Calculated properties

We ran binary-encounter-Bethe (BEB) theory on G0W0 levels//ωB97X-D3(BJ) on gaseous MoBr5 (name: molybdenum pentabromide) (remark: not checked against measurements) and found that its total ionization cross section at an incident electron energy of 70 eV is 26.8 Å², its total ionization cross section at an incident electron energy of 100 eV is 25.0 Å², its total ionization cross section at an incident electron energy of 200 eV is 18.7 Å², its total ionization cross section at an incident electron energy of 500 eV is 10.5 Å² and its total ionization cross section at an incident electron energy of 1000 eV is 6.26 Å².
When the gas-phase dissociative electron attachment e⁻ + MoCl2(NCMe) → MoCl(NCMe)⁻ (rearranged) + Cl (NCMe: acetonitrile) is calculated with B2GP-PLYP-D3(BJ)//ωB97X-D3(BJ) (remark: not checked against measurements), the thermochemical threshold Eth(0 K) is 2.84 eV.
When Si(NH2)3-N(SiH3)2 + H2O2 (O-O intact) in aqueous solution, Si-N bond cleavage (silicon nitride cluster model) (3 further explicit waters, etchant at 1 mol/L, associative path) is calculated with ωB97M-V/SMD//B3LYP-D4 (remark: this method missed its lab check), the G(INT3, adduct) − G(separated reactants) at 25 °C is -14.5 kJ mol⁻¹ and the Gibbs free energy of the product complex relative to the separated reactants at 25 °C is -19.4 kJ mol⁻¹.
We ran HSE06 ΔSCF on r2SCAN+rVV10 geometries on a C atom (in a molecule with no bond to the surface; bonded to 3 H and C) of intact adsorbed HNEtMe on α-cristobalite SiO2(101) with 4.9 Q³ silanols/nm² (coverage 0.61 per nm²) (remark: its lab check passed, but had no case like this; at best metastable, as a reacted form is lower) and found that its EB(C 1s) (adsorbate-free surface E_vac = 0, calibrated to one experimental line) is 290.35 eV.
We ran PBEsol on r2SCAN+rVV10 geometries on a free-standing (100) slab of tetragonal (P42/nmc) Hf0.5Zr0.5O2 with 8 cation layers (indexed on a 3.6 × 3.6 × 5.2 Å cell, Hf and Zr in alternate planes, with 1 NH3 taken up on each face per 37 Å² cell) (remark: not checked against measurements; it may have no barrier to the lower form; only metastable) and found that its E_surf (mean of both faces, relative to the crystal and free NH3 at 0 K) is 0.90 J m⁻² and its total energy referenced to the bulk monoclinic (P21/c) crystal and isolated NH3 molecules at T = 0 K is 365.7 meV per cation.
When the reaction Ga-O + H2 → Ga-H + H-O of one molecule with one Ga-O bond in Ga2O3 in the amorphous state (at one 1.87 Å bond picked as typical, with the attacked Ga bonded to 4 O, and the leaving O to 3 Ga at angles of 111° and 121° to the bond) is calculated with r2SCAN+rVV10 (remark: a learned potential made the glass; other bonds change too; reducing the cations instead may be far more favourable; rough, as the saddle's unstable mode wasn't resolved), the zero-point energy correction to the transition-state energy relative to the free gas and the empty glass is 0.17 eV.
When erbium-doped HfO2 in the polar Pca2_1 phase, Er on 6.25% of cation sites with compensating V_O on 1.56% of O sites ((001) film at 0% biaxial strain, one quasi-random Hf30Er2O63 cell, uniform polarization reversal through the tetragonal structure) is calculated with r2SCAN+rVV10 (remark: the tetragonal structure is no minimum here, so the path may pass by others), the mean anion travel with respect to the cation sublattice is 0.538 Å and the effective charge of an anion over its travel is -1.95 e.
When an O atom (in C4H14N2OZr; bonded to H and Zr; accepting an H bond from O, donating an H bond to O) of the adsorbed product of the step O-Zr(NMe2)3* + H2O → O-Zr(NMe2)2(OH)* + HNMe2 (earlier: Zr(NMe2)4 binds at O-H and loses NMe2 as HNMe2) on amorphous Ta2O5 with 4.7 OH per nm² (coverage 0.79 per nm²) is calculated with HSE06 ΔSCF on r2SCAN+rVV10 geometries (remark: its lab check passed, but had no case like this; one small patch, and a learned potential made the glass; the surface is metastable, as it has a lower form; one NMe2 had taken a further hydrogen beforehand, which the equation doesn't show; the product may have lower forms), the EB(O 1s) (adsorbate-free surface E_vac = 0, calibrated to one experimental line) is 536.00 eV and the oxygen 1s core-electron binding energy shift (ΔCEBE) from the same level in the substrate is 0.69 eV.